DFT results

Lu₂Ge₂O₅ (space group P3̄m1)
functional: DFT-PBEsol
direction-averaged hole mass mh (harmonic mean): 1.540 mₑ

Ge₃Si₅ (space group Cm), +0.75% uniaxial strain along [100]
functional: DFT-PBEsol
direction-averaged hole mass mh (harmonic mean): 0.144 mₑ
total energy per atom referenced to zero strain: 0.587 meV per atom
applied uniaxial stress (σ > 0 for tension): 1.193 GPa

La₂ScAlO₆ (space group P4/mcc)
functional: DFT-PBEsol
direction-averaged hole mass mh (harmonic mean): 0.882 mₑ
ΔE relative to the I4/m configuration: 21.46 meV per atom

BiAlO3 (space group R3m), at 2.5 GPa
functional: DFT-PBE
direction-averaged hole mass mh (harmonic mean): 1.408 mₑ

K2Sn2AsSb (space group P3m1), -1% uniaxial strain along [1-100]
functional: DFT-PBE
remark: doubtful: the gap is so narrow that the bands may be inverted
direction-averaged hole mass mh (harmonic mean): 0.344 mₑ

Ca₂Cl₃Br (space group P6̄m2)
functional: DFT-PBEsol
remark: doubtful
direction-averaged hole mass mh (harmonic mean): 3.617 mₑ

Sr₂SnZrO₆ (space group P4/mmm)
functional: PBE+U
remark: doubtful
direction-averaged hole mass mh (harmonic mean): 1.396 mₑ

Li₇TaO₆ (space group R3)
functional: DFT-PBE
direction-averaged hole mass mh (harmonic mean): 1.152 mₑ

Li₂YTe₂F (space group Cmmm)
functional: DFT-PBE
direction-averaged hole mass mh (harmonic mean): 0.482 mₑ

ZrP₂S₆ (space group Fdd2)
functional: DFT-r2SCAN
direction-averaged hole mass mh (harmonic mean): 1.594 mₑ

WSeTe, sheet, +2% biaxial strain in its plane
functional: DFT-PBEsol
direction-averaged hole mass mh (harmonic mean): 0.483 mₑ
total energy per atom referenced to zero strain: 9.757 meV per atom
mean normal membrane stress (tension positive): 2.369 N/m

AlAs
functional: DFT-PBEsol
direction-averaged hole mass mh (harmonic mean): 0.232 mₑ

In₂ScBN₄ (space group Cm)
functional: DFT-PBEsol
direction-averaged hole mass mh (harmonic mean): 0.275 mₑ

InAlSb₂ (space group R3m), +1.5% biaxial strain in the (0001) plane, other dimensions held
functional: DFT-PBE
direction-averaged hole mass mh (harmonic mean): 0.057 mₑ

In₂SnO₅ (space group Pnma)
functional: DFT-PBEsol
direction-averaged hole mass mh (harmonic mean): 1.516 mₑ

WMo₃S₈ (space group Imm2), -0.8% biaxial strain in the (010) plane
functional: GFN1-xTB (tight binding)
remark: doubtful: it relaxed to a cell whose proportions differ from the given one's by over 8%
direction-averaged hole mass mh (harmonic mean): 0.997 mₑ
total energy per atom referenced to zero strain: 1.413 meV per atom
mean in-plane stress σ∥ (positive = tensile): -1.637 GPa

Ga₂AlN₃ (space group P6₃mc), -3% biaxial strain in the (10-10) plane
functional: mBJ
direction-averaged hole mass mh (harmonic mean): 0.722 mₑ

In₃GaSe₄, isolated sheet, +4.8% uniaxial strain in its plane, at right angles to a shortest lattice vector, other dimensions held
functional: DFT-PBE
remark: doubtful
direction-averaged hole mass mh (harmonic mean): 2.037 mₑ

SrPbSn₂O₆ (space group Pmm2)
functional: PBE+D3(BJ)
remark: doubtful
direction-averaged hole mass mh (harmonic mean): 1.700 mₑ

ZnCdTe₂ (space group P3m1), -2.25% uniaxial strain along [11-20]
functional: optB88-vdW
direction-averaged hole mass mh (harmonic mean): 0.193 mₑ

Hf₃Zr₃N₄O₆ (space group Cm), +1.5% shear strain between [001] and [100]
functional: DFT-PBE
remark: doubtful
direction-averaged hole mass mh (harmonic mean): 1.492 mₑ

La₂ScGaO₆ (space group P4/mmm)
functional: DFT-r2SCAN
direction-averaged hole mass mh (harmonic mean): 0.794 mₑ

TaSbO₅ (space group I4mm)
functional: RPBE
remark: doubtful
direction-averaged hole mass mh (harmonic mean): 1.484 mₑ

ScInAlN3 (space group P3m1)
functional: DFT (LDA)
remark: doubtful
direction-averaged hole mass mh (harmonic mean): 0.706 mₑ

ScAlN2 (space group R-3m), +0.5% biaxial strain in the (10-10) plane
functional: DFT-PBEsol
direction-averaged hole mass mh (harmonic mean): 0.485 mₑ
total energy per atom referenced to zero strain: 0.701 meV per atom
mean in-plane stress σ∥ (positive = tensile): 2.525 GPa

SrZnSn2O6 (space group R3)
functional: PW91+U
remark: doubtful
direction-averaged hole mass mh (harmonic mean): 3.209 mₑ

Sr2ZnMoO6 (space group Fm-3m)
functional: LAK
remark: doubtful
direction-averaged hole mass mh (harmonic mean): 0.742 mₑ

ScGaB2N4 (space group P-42m), -0.8% uniaxial strain along [110]
functional: DFT-PBE
direction-averaged hole mass mh (harmonic mean): 1.241 mₑ

SrSn₃O₄ (space group Cm)
functional: r2SCAN+rVV10
remark: doubtful
direction-averaged hole mass mh (harmonic mean): 1.208 mₑ

RuFeSe₄ (space group P2/m)
functional: DFT-PBE
direction-averaged hole mass mh (harmonic mean): 0.784 mₑ

GeTiO3 (space group R-3), -3% biaxial strain in the (0001) plane
functional: vdW-DF2
direction-averaged hole mass mh (harmonic mean): 0.749 mₑ
total energy per atom referenced to zero strain: 17.40 meV per atom
mean in-plane stress σ∥ (positive = tensile): -6.455 GPa

AuAlSe₂ (space group Pmn2₁), +2.4% uniaxial strain along [100]
functional: r2SCAN+D3(BJ)
direction-averaged hole mass mh (harmonic mean): 0.325 mₑ